Calculated properties

Task: estimate the r2SCAN result for the inverse perovskite Ti₃InN(1 0 0) surface (slab: large).
Answer: adsorption energy E_ads of H at the r2SCAN level -0.744 eV

Task: estimate the HSE06 result for tetragonal KPrTiO₄ (space group P-42₁m) (remark: 4f levels left out).
Answer: calculated lowest direct bandgap 4.26 eV and calculated band-gap energy (incl. SOC) 4.19 eV

Task: estimate the the study of adsorption in HSE06 (starting from r2SCAN's structures) result for the tetragonal WSi₂(1 1 0) surface (space group I4/mmm).
Answer: oxygen adsorption energy calculated with the HSE06 hybrid functional -0.66 eV, nitrogen adsorption energy calculated with the HSE06 hybrid functional -1.15 eV and difference in adsorption energies (N minus O) at the HSE06 level -0.487 eV

Q: What does G0W0 from r2SCAN give for La3AgSiS7 (space group P63) (start: r²SCAN)?
A: The G0W0-corrected r2SCAN minimum direct band gap is 3.24 eV and the smallest vertical gap minus band gap by single-shot GW on r2SCAN orbitals is 0.16 eV.